Computed values

r2SCAN+rVV10 gives C$_7$H$_7$N$_2$O$_8$Pr (space group P$\bar{1}$, triclinic) a hole effective mass m$_h$* at 7° from [100] of 32 m₀ and a hole effective mass at 14° from [011] of 33 m₀.
r2SCAN predicts that BaCr$_5$S$_8$ (space group C2/m, monoclinic) has a density of states at the Fermi level of 0.55 per eV per atom.
r2SCAN predicts that PbYF7 (space group P21) has an electric field gradient V$_{zz}$ at Pb of -5.36 ×10²¹ V/m², a quadrupole asymmetry parameter for lead of 0.69, an electric field gradient V$_{zz}$ at Y of 4.84 ×10²¹ V/m² and a quadrupole asymmetry parameter for yttrium of 0.30.
r2SCAN predicts that Zr$_2$Fe$_3$Ga (space group P6$_3$/mmc, hexagonal) has a modulus of rigidity (G) of 75.8 GPa, a Young modulus of 191 GPa, a Poisson ratio of 0.26, a crystal density of 7.65 g/cm^3, a bulk modulus of 134 GPa and a universal anisotropy index (5G_V/G$_R$ + K$_V$/K$_R$ − 6) of 0.27.